When Ge, doped with 10^20 cm⁻³ Ga, grown at 1200 °C is calculated with r2SCAN, the log10 of the hole concentration in cm⁻³ is 20.00, the E_A − E_V is 0.00847 eV and the chemical potential excess over saturation is -0.932 eV.